Calculated properties

| Formula | Space group | Theory | Shear modulus [GPa] | Young's modulus [GPa] |
|---|---|---|---|---|
| MoRu3 | P63/mmc | PBEsol | 183 | 463 |
| intermetallic HfRh₂Au | P4/mmm, #123 | r²SCAN | 105 | 272 |
| intermetallic Ba₂Mg₁₆Ga | R3m, #160 | r²SCAN | 24 | 59 |
| rhombohedral Sb2Se3 | R-3m | r²SCAN+rVV10 | 22 | 55 |